At the AM05 level, Sn2GeSiO8 (P-1, no. 2) shows a hole eff. mass (directional harmonic avg.) of 1.431 m0.
At the LDA level, WMoS3Te (Pm, no. 6) shows a hole eff. mass (directional harmonic avg.) of 0.944 m0.
At the LDA level, SnSi2Ge2 (Cm, no. 8) (remark: doubtful: the gap is so narrow that the bands may be inverted) shows a hole eff. mass (directional harmonic avg.) of 0.093 m0.
At the LDA level, Sn3PbI8 (P-3m1) shows a hole eff. mass (directional harmonic avg.) of 0.561 m0.
At the PBE level, Ga8Al2AsP3Sb6 (P1, no. 1) (remark: doubtful: the gap is so narrow that the bands may be inverted) shows a hole eff. mass (directional harmonic avg.) of 0.060 m0.
According to PBE, cubic perovskite barium titanate (remark: doubtful) has a hole eff. mass (directional harmonic avg.) of 1.197 m0.
According to PBEsol, the scandium indium oxide ScInO3 (C2/m, no. 12) (remark: doubtful) has a hole eff. mass (directional harmonic avg.) of 1.686 m0.
According to LDA, the yttrium scandium indium nitride YSc2InN4 (I-4m2, no. 119) has a hole eff. mass (directional harmonic avg.) of 0.320 m0.
According to rVV10, yttrium niobate (P2/c, no. 13) has a hole eff. mass (directional harmonic avg.) of 1.732 m0.
According to LDA, YInTe2Cl2 (Pc, no. 7) has a hole eff. mass (directional harmonic avg.) of 0.715 m0.
At the PBE level, Al6As5P (P31m, no. 157) shows a hole eff. mass (directional harmonic avg.) of 0.300 m0, a G_VRH of 39.68 GPa, a Hill Young's modulus EH of 100.0 GPa, an ω_max(Γ) of the simulation cell of 396.1 cm^-1 and an excess enthalpy over a mechanical mixture of P63mc AlP and P63mc AlAs of 2.244 meV/atom.
According to PBEsol, K4ZnAsP (R3m) (remark: doubtful) has a hole eff. mass (directional harmonic avg.) of 2.156 m0.